r²SCAN+rVV10 predicts that a (102) slab of Tl₂InAlP₄ (thallium indium aluminum phosphide) [I-4] has a surface formation energy of 0.80 J/m². r²SCANh predicts that Rb2MgZn2Si2H10 [P-1] has a formation energy per atom of -0.17 eV per atom. DFT-r2SCAN gives a (-111) slab of NaPb₁₄GdTe₂₄ (sodium lead gadolinium telluride) [P1] (remark: perhaps lowered by a distortion) a surface formation energy of 0.20 J/m². DFT-r2SCAN predicts that BaPa₂O₆ (barium protactinium oxide) [P-31m] has a compression modulus of 75 GPa. r²SCAN+rVV10, against HSE06's band edges predicts that the Hᵢ defect in CuGaTe₂ (copper gallium telluride) [Pna2₁] has a donor ionization energy of 1.05 eV, an acceptor charge transition level referenced to the VBM of 0.41 eV, a depth of the defect's deepest level from the nearer band edge of 0.41 eV and a H⁺ interstitial formation energy at the valence band edge of 1.54 eV. DFT-r2SCAN predicts that the Ca-Fe-Al compound CaFe₆Al₆ [Immm] has a formation energy per atom of -0.24 eV per atom. GW (G0W0@r²SCAN) predicts that Pr₂SiO₄Te [Pbcm] (start: r²SCAN) (remark: 4f levels left out) has a calculated band-gap energy of 3.69 eV. DFT-r2SCAN predicts that CsSc₂PaS₄ (cesium scandium protactinium sulfide) [P-6m2] (remark: the magnetic order is undecided) has a maximum local magnetic moment of 0.82 Bohr magnetons, a μ_0M_s of 0.00 T, an absolute spin polarisation at the Fermi level of 0.00 % and an energy of the lowest non-ferromagnetic order relative to the ferromagnetic state of -1 meV per magnetic atom. DFT-r2SCAN gives a (012) slab of Gd-Dy-Ni compound GdDy₃Ni₄ [Pm] a surface formation energy of 1.21 J/m². DFT-r2SCAN gives Mn₅Ge₄O₁₈ [C2/m] an equilibrium crystal shape (ECS) elongation of 1.5, a flatness of the minimum-surface-energy crystal shape of 1.07, a fractional area of the dominant set of symmetry-equivalent faces on the Wulff polyhedron of 29 %, a mean surface energy of the equilibrium morphology of 1.38 J/m² and a formation energy of a 5 nm nanoparticle of -1.810 eV per atom. DFT-HSE06 predicts that N₂O₄ [P2₁/c] has a calculated lowest direct bandgap of 4.28 eV. DFT-r2SCAN gives SmTaON₂ [Pmn2₁] a mass density of 9.83 g/cm3.